{"formula": "wurtzite GaN", "case": "Ge substituting for Ga complexed with F at an interstitial site (Ge_{Ga}–Fᵢ), charge 0, Cs symmetry, local vibrational mode: the highest of 8 found about its light atoms, mostly of atoms other than the defect's F", "xc": "r2SCAN", "remark": "further local modes may be missing", "modal KE fraction (N neighbour, 2.28 Å from defect F)": 0.43, "modal KE fraction (N neighbour, 2.30 Å from defect F)": 0.26, "modal KE fraction (N neighbour, 2.31 Å from defect F)": 0.19, "kinetic energy distribution (KED) fraction for the F atom in the defect": 0.05}
{"formula": "zinc-blende InP", "case": "Mg substituting for In complexed with H at an interstitial site (Mg_{In}–Hᵢ), charge 0, C3v symmetry, local vibrational mode: the 8th highest of 8, 2-fold degenerate, in a phonon gap", "xc": "r2SCAN", "remark": "the cell may be too small", "squared amplitude of the normalized mass-weighted eigenvector on a nearby In atom (3rd largest value among 6 such atoms)": 0.06, "fraction of the mode's kinetic energy on a nearby In atom (4th largest contribution among 6 such atoms)": 0.05, "fraction of the mode's kinetic energy on a nearby In atom (5th largest contribution among 6 such atoms)": 0.04, "fraction of the mode's kinetic energy on a nearby In atom (6th largest contribution among 6 such atoms)": 0.04, "kinetic energy distribution (KED) fraction for the H atom in the defect": 0.02}